Calculated properties

Crystal & System & Theory & Remark & Initial-state O 1s binding-energy shift (relative to its element's mean in the defect-free film) [eV] & Initial-state O 1s binding-energy shift (relative to the same atom without the defect) [eV] \\
\hline
low-density a-InGaZnO₄ (ρ = 5.24 g/cm³) & O atom (bonded to 2 In and 1 Ga; to 2 In, 1 Ga and 1 Zn without the defect; 3.08 Å from the defect) at interstitial H (charge +1; as a hydroxyl; nearest metals In at 2.4 Å, In at 2.6 Å, Ga at 2.9 Å, Ga at 3.0 Å and Zn at 3.2 Å) & r2SCAN meta-GGA & not checked against measurements; a learned potential made the glass; without the cell's charged background, about 0.2 eV higher per unit of positive charge; with the core hole its sign may differ & 0.03 & 0.28 \\